Task: estimate the PBE0-D3(BJ) on r²SCAN+rVV10 geometries result for the reaction Si-CH3 + H2 → Si-H + CH4 of one molecule with one Si-CH3 bond in porous OSG (SiCOH) network of composition Si27C18O45H54 with three Si atoms for every two methyl groups (1.84 Å bond selected for a low-energy activated complex, first shell of 3 O and 1 C for the attacked Si, 3 H and 1 Si for the leaving C, Si–C–neighbor angles 110°, 111°, 111°) (remark: not checked against measurements; the glass is a bond-switching model).
Answer: energy of the molecular precursor state relative to the gas-phase molecule plus the empty glass -0.08 eV

Q: What does r²SCAN on r²SCAN+rVV10 geometries give for the reaction P-O + H2 → P-H + H-O of one molecule with one P-O bond in phosphosilicate glass with one P to eight Si (modelled as Si32P4O74) (at one 1.57 Å bond picked as typical, with the attacked P bonded to 4 O, and the leaving O to 1 P and 1 Si at an angle of 153° to the bond) (remark: not checked against measurements; the glass is a bond-switching model)?
A: The energy of the molecular precursor state relative to the gas-phase molecule plus the empty glass is -0.04 eV.

Q: What does rev-vdW-DF2 on r²SCAN+rVV10 geometries give for the reaction Si-H + H2 → Si-H + H2 of one molecule with one Si-H bond in hydrogenated amorphous silicon nitride (SiN:H) with 20% H (modelled as Si44N62H26) (at one 1.48 Å bond picked as typical, with the attacked Si bonded to 1 H and 3 N, and the leaving H to 1 Si) (remark: not checked against measurements; the glass is a bond-switching model)?
A: The energy of the molecular precursor state relative to the gas-phase molecule plus the empty glass is -0.01 eV.

Task: estimate the r²SCAN on r²SCAN+rVV10 geometries result for the reaction P=O + NH3 → P(NH2)-OH of one molecule with one P=O bond in BPSG dielectric containing three boron and two phosphorus atoms per 14 silicon atoms (represented by Si28B6P4O75) (at one 1.45 Å bond picked for a low transition state, with the attacked P bonded to O at 1.45, O at 1.56, O at 1.57 and O at 1.58 Å, and the double bond's O to P at 1.45 Å, the 2nd of 2 such) (remark: not checked against measurements; the glass is a bond-switching model).
Answer: energy of the molecular precursor state relative to the gas-phase molecule plus the empty glass -0.24 eV

Task: estimate the r²SCAN+rVV10 result for the reaction Si-O + HF → Si-F + H-O of one molecule with one Si-O bond in a-SiO2 after densification (attack on the Si of an SiO4 unit at one 1.65 Å bond chosen for a low saddle point, leaving O shared by 2 Si with a bridging angle of 123°) (remark: not checked against measurements; the glass is a bond-switching model).
Answer: energy of the molecular precursor state relative to the gas-phase molecule plus the empty glass -0.34 eV

Task: estimate the r²SCAN+rVV10 result for the reaction Si-CH3 + H2 → Si-H + CH4 of one molecule with one Si-CH3 bond in a-SiCN:H (39 at.% H, Si36N22C28H54) (1.86 Å bond selected for a low-energy activated complex, first shell of 3 N and 1 C for the attacked Si, 3 H and 1 Si for the leaving C, Si–C–neighbor angles 109°, 112°, 113°) (remark: not checked against measurements; the glass is a bond-switching model).
Answer: energy of the molecular precursor state relative to the gas-phase molecule plus the empty glass -0.09 eV

Q: What does r²SCAN+rVV10 give for the reaction Si-CH3 + H2 → Si-H + CH4 of one molecule with one Si-CH3 bond in low-k organosilicate glass (SiCOH) with a 1:3 CH3:Si ratio (Si30C10O55H30 supercell) (1.84 Å bond selected for a low-energy activated complex, first shell of 3 O and 1 C for the attacked Si, 3 H and 1 Si for the leaving C, Si–C–neighbor angles 109°, 110°, 115°) (remark: not checked against measurements; the glass is a bond-switching model)?
A: The energy of the molecular precursor state relative to the gas-phase molecule plus the empty glass is -0.07 eV.

Task: estimate the r²SCAN+rVV10 result for the reaction Si-O + H2O → Si-OH + H-O of one molecule with one Si-O bond in Si2N2O in non-crystalline form (single typical site: bond length 1.61 Å, Si under attack with 3 O and 1 N neighbors, departing O with 2 Si neighbors and a bond angle of 122°) (remark: not checked against measurements; a learned potential made the glass).
Answer: energy of the molecular precursor state relative to the gas-phase molecule plus the empty glass -0.22 eV

Task: estimate the PBE0-D3(BJ) on r²SCAN+rVV10 geometries result for the reaction Si-F + H2 → Si-H + HF of one molecule with one Si-F bond in fluorosilicate glass (SiOF) with 7% F (modelled as Si36F8O68) (at one 1.58 Å bond picked for a low product, with the attacked Si bonded to 1 F and 3 O, and the leaving F to 1 Si) (remark: not checked against measurements; the glass is a bond-switching model).
Answer: energy of the molecular precursor state relative to the gas-phase molecule plus the empty glass 0.05 eV

Q: What does r²SCAN on r²SCAN+rVV10 geometries give for the reaction Si-N + NH3 → Si-NH2 + H-N of one molecule with one Si-N bond in amorphous SiOCN with 11 at.% H (Si40O40N18C10H14 model) (at a representative 1.73 Å Si–N bond, attacked Si coordinated by 2 O, 1 N and 1 C, leaving N by 3 Si at 116° and 118° to the bond) (remark: not checked against measurements; the glass is a bond-switching model)?
A: The energy of the molecular precursor state relative to the gas-phase molecule plus the empty glass is -0.41 eV.

Q: What does rev-vdW-DF2 on r²SCAN+rVV10 geometries give for the reaction Si-Si + H2 → Si-H + H-Si of one molecule with one Si-Si bond in hydrogenated a-SiC containing 42 atom % H (Si40C44H60 supercell) (representative site, bond length 2.41 Å, first shell of attacked Si: 3 C + 1 Si, first shell of leaving Si: 3 C + 1 Si at 100°, 104°, 118° to the bond) (remark: not checked against measurements; the glass is a bond-switching model; other bonds change too; the molecule is no longer intact at the start)?
A: The energy of the molecular precursor state relative to the gas-phase molecule plus the empty glass is 1.87 eV.

Task: estimate the rev-vdW-DF2 on r²SCAN+rVV10 geometries result for the reaction Hf-O + H2O → Hf-OH + H-O of one molecule with one Hf-O bond in HfO2 in non-crystalline form (attack at the Hf of one HfO7 unit, 2.48 Å bond taken as typical, leaving O shared by 3 Hf at 96° and 138° to this bond) (remark: not checked against measurements; a learned potential made the glass; other bonds change too; the search is unsure in glasses with a metal; includes a lasting rearrangement of the glass).
Answer: energy of the molecular precursor state relative to the gas-phase molecule plus the empty glass 2.95 eV

Task: estimate the r²SCAN on r²SCAN+rVV10 geometries result for the reaction Si-O + NH3 → Si-NH2 + H-O of one molecule with one Si-O bond in amorphous silicon oxycarbide with 9% C and no H (modelled as Si42C10O64) (at one 1.61 Å bond picked as typical, with the attacked Si bonded to 4 O, and the leaving O to 2 Si at an angle of 122° to the bond) (remark: not checked against measurements; the glass is a bond-switching model).
Answer: energy of the molecular precursor state relative to the gas-phase molecule plus the empty glass -0.15 eV

Q: What does rev-vdW-DF2 on r²SCAN+rVV10 geometries give for the reaction Si-O + H2O → Si-OH + H-O of one molecule with one Si-O bond in Si4O5N2 in non-crystalline form (at a typical Si–O–Si linkage of 128°, breaking bond 1.62 Å, target Si bonded to 4 O, leaving O to 2 Si) (remark: not checked against measurements; a learned potential made the glass)?
A: The energy of the molecular precursor state relative to the gas-phase molecule plus the empty glass is -0.38 eV.

Task: estimate the r²SCAN on r²SCAN+rVV10 geometries result for the reaction Hf-N + H2O → Hf-OH + H-N of one molecule with one Hf-N bond in Hf2Si2O5N2 in non-crystalline form (at one 2.17 Å bond picked as typical, with the attacked Hf bonded to 3 N and 5 O, and the leaving N to 1 Si and 3 Hf at angles of 90°, 109° and 125° to the bond) (remark: not checked against measurements; a learned potential made the glass; other bonds change too; the search is unsure in glasses with a metal).
Answer: energy of the molecular precursor state relative to the gas-phase molecule plus the empty glass -0.03 eV

Task: estimate the r²SCAN on r²SCAN+rVV10 geometries result for the reaction Si-O + H2O → Si-OH + H-O of one molecule with one Si-O bond in amorphous SiO2 with one OH group per six Si atoms (Si36O75H6 model) (attack on Si bonded to 4 O, cleaving one 1.62 Å bond to O that bridges 2 Si at 152°, site chosen for low product energy) (remark: not checked against measurements; the glass is a bond-switching model).
Answer: energy of the molecular precursor state relative to the gas-phase molecule plus the empty glass -0.61 eV

Task: estimate the rev-vdW-DF2 on r²SCAN+rVV10 geometries result for the reaction Zr-O + NH3 → Zr-NH2 + H-O of one molecule with one Zr-O bond in ZrO2 in non-crystalline form (attack at the Zr of one ZrO7 unit, 2.05 Å bond taken as typical, leaving O shared by 3 Zr at 98° and 140° to this bond) (remark: not checked against measurements; a learned potential made the glass; other bonds change too; the search is unsure in glasses with a metal; includes a lasting rearrangement of the glass).
Answer: energy of the molecular precursor state relative to the gas-phase molecule plus the empty glass 1.50 eV

Task: estimate the PBE0-D3(BJ) on r²SCAN+rVV10 geometries result for the reaction Al-O + H2O → Al-OH + H-O of one molecule with one Al-O bond in Zr2Al2O7 in non-crystalline form (single site picked for low TS energy, d(Al–O) = 1.81 Å, attacked Al coordination 5 O, leaving O coordination 1 Al + 2 Zr, angles to the bond at that O = 101°, 125°) (remark: not checked against measurements; a learned potential made the glass; other bonds change too; the search is unsure in glasses with a metal).
Answer: energy of the molecular precursor state relative to the gas-phase molecule plus the empty glass 0.05 eV

Task: estimate the r²SCAN on r²SCAN+rVV10 geometries result for the reaction Ti-O + NH3 → Ti-NH2 + H-O of one molecule with one Ti-O bond in TiO2 in non-crystalline form (attack at the Ti of one TiO6 unit, 1.92 Å bond taken as typical, leaving O shared by 3 Ti at 97° and 155° to this bond) (remark: not checked against measurements; a learned potential made the glass; other bonds change too; the search is unsure in glasses with a metal).
Answer: energy of the molecular precursor state relative to the gas-phase molecule plus the empty glass 1.90 eV

Task: estimate the PBE0-D3(BJ) on r²SCAN+rVV10 geometries result for the reaction Si-C + NH3 → Si-NH2 + H-C of one molecule with one Si-C bond in a-SiCN:H (21 at.% H, Si46N32C26H28) (for one 1.91 Å Si–C bond selected for low product energy, attacked Si coordinated by 2 N and 2 C, leaving C by 1 H and 3 Si, at 84°, 114° and 122° to the breaking bond) (remark: not checked against measurements; the glass is a bond-switching model; this glass's gap and easiest reactions may be those of defects).
Answer: energy of the molecular precursor state relative to the gas-phase molecule plus the empty glass 0.38 eV

Q: What does r²SCAN+rVV10 give for the reaction Mg-O + H2O → Mg-OH + H-O of one molecule with one Mg-O bond in MgAl2O4 in non-crystalline form (one 2.27 Å bond, chosen for its low-lying saddle point, between the attacked Mg (bonded to 5 O) and the leaving O (bonded to 2 Al and 2 Mg, at 86°, 89° and 127° to the bond)) (remark: not checked against measurements; a learned potential made the glass; other bonds change too; the search is unsure in glasses with a metal)?
A: The energy of the molecular precursor state relative to the gas-phase molecule plus the empty glass is -0.35 eV.

Q: What does PBE0-D3(BJ) on r²SCAN+rVV10 geometries give for the reaction Si-C + H2O → Si-OH + H-C of one molecule with one Si-C bond in amorphous SiBCN with 8 at.% H (Si28B24N54C8H10 model) (single typical site: bond length 1.9 Å, Si under attack with 2 N and 2 C neighbors, departing C with 2 B and 2 Si neighbors and angles to the bond of 95°, 115° and 130°) (remark: not checked against measurements; the glass is a bond-switching model; this glass's gap and easiest reactions may be those of defects)?
A: The energy of the molecular precursor state relative to the gas-phase molecule plus the empty glass is -0.28 eV.

Q: What does r²SCAN+rVV10 give for the reaction Sr-O + H2O → Sr-OH + H-O of one molecule with one Sr-O bond in SrTiO3 in non-crystalline form (one representative site: d(Sr–O) = 2.59 Å, attacked Sr neighbors 7 O, leaving O neighbors 1 Ti + 3 Sr, ∠Sr–O–X = 89°, 97°, 110° from this bond) (remark: not checked against measurements; a learned potential made the glass; other bonds change too; the search is unsure in glasses with a metal)?
A: The energy of the molecular precursor state relative to the gas-phase molecule plus the empty glass is -0.13 eV.

Task: estimate the rev-vdW-DF2 on r²SCAN+rVV10 geometries result for the reaction Si-O + HF → Si-F + H-O of one molecule with one Si-O bond in organosilicate glass (SiCOH) with 25% of its bridges as Si-CH2-Si (Si32C16O48H32 model) (at a typical Si–O–Si linkage of 144°, breaking bond 1.62 Å, target Si bonded to 4 O, leaving O to 2 Si) (remark: not checked against measurements; the glass is a bond-switching model).
Answer: energy of the molecular precursor state relative to the gas-phase molecule plus the empty glass -0.47 eV

Q: What does r²SCAN+rVV10 give for the reaction Si-O + HF → Si-F + H-O of one molecule with one Si-O bond in Zn2SiO4 in non-crystalline form (single site picked for low TS energy, d(Si–O) = 1.64 Å, attacked Si coordination 4 O, leaving O coordination 1 Si + 2 Zn, angles to the bond at that O = 108°, 125°) (remark: not checked against measurements; a learned potential made the glass; other bonds change too; the search is unsure in glasses with a metal; the molecule is no longer intact at the start; includes a lasting rearrangement of the glass)?
A: The energy of the molecular precursor state relative to the gas-phase molecule plus the empty glass is -1.00 eV.

Q: What does r²SCAN on r²SCAN+rVV10 geometries give for the reaction Ge-O + H2 → Ge-H + H-O of one molecule with one Ge-O bond in GeO2 in non-crystalline form (at a typical Ge–O–Ge linkage of 132°, breaking bond 1.75 Å, target Ge bonded to 4 O, leaving O to 2 Ge) (remark: not checked against measurements; a learned potential made the glass)?
A: The energy of the molecular precursor state relative to the gas-phase molecule plus the empty glass is 0.00 eV.

Task: estimate the rev-vdW-DF2 on r²SCAN+rVV10 geometries result for the reaction Si-CH3 + HF → Si-F + CH4 of one molecule with one Si-CH3 bond in methyl-terminated OSG (SiCOH) with Me/Si = 1.0 (Si22C22O33H66 cell) (single typical site: bond length 1.84 Å, Si under attack with 3 O and 1 C neighbors, departing C with 3 H and 1 Si neighbors and angles to the bond of 110°, 111° and 112°) (remark: not checked against measurements; the glass is a bond-switching model).
Answer: energy of the molecular precursor state relative to the gas-phase molecule plus the empty glass -0.47 eV

Q: What does PBE0-D3(BJ) on r²SCAN+rVV10 geometries give for the reaction Si-H + HF → Si-F + H2 of one molecule with one Si-H bond in hydrogenated silicon-rich silicon nitride (SRN, a-SiN:H, H atomic fraction 13%) represented by Si52N56H16 (at one 1.47 Å Si–H bond selected for a low transition-state energy, attacked Si coordinated by 1 H and 3 N, leaving H by 1 Si) (remark: not checked against measurements; the glass is a bond-switching model)?
A: The energy of the molecular precursor state relative to the gas-phase molecule plus the empty glass is 0.96 eV.

Task: estimate the PBE0-D3(BJ) on r²SCAN+rVV10 geometries result for the reaction Si-O + H2O → Si-OH + H-O of one molecule with one Si-O bond in amorphous HfSiO4 (at one 1.62 Å bond picked as typical, with the attacked Si bonded to 4 O, and the leaving O to 2 Si at an angle of 133° to the bond) (remark: not checked against measurements; a learned potential made the glass; the search is unsure in glasses with a metal).
Answer: energy of the molecular precursor state relative to the gas-phase molecule plus the empty glass -0.36 eV